First-principles data

Mn<sub>2</sub>FeSi (space group P4/mmm) (using the Mn<sub>2</sub>FeZn cell parameters) was studied in vdW-DF-cx, where its computed band gap equals 0.00 eV. Zn<sub>3</sub>Al<sub>2</sub>O<sub>6</sub> (space group R3m) was studied in r²SCAN (remark: without LO-TO splitting), where its highest zone-center phonon equals 739 cm⁻¹.